Sc₇Au₂Te₂ in Imm2, orthorhombic by r2SCAN meta-GGA -> E_form -0.9 eV atom⁻¹
Na₂Zn₃F₈ in C2/m, monoclinic by r2SCAN meta-GGA -> E_form -2.7 eV atom⁻¹